First-principles data

Sb2STe2 in No. 160, P = 1.5 GPa by PET-OMat-S+D3(BJ) (machine-learned potential) (remark: without LO-TO splitting) → highest phonon wavenumber at q = 0 (without LO–TO splitting) 200 cm-1
CaMg2Sb2 in P-3m1, -0.5% uniaxial strain along [11-20] by HSE06@PBE → calculated band gap 1.44 eV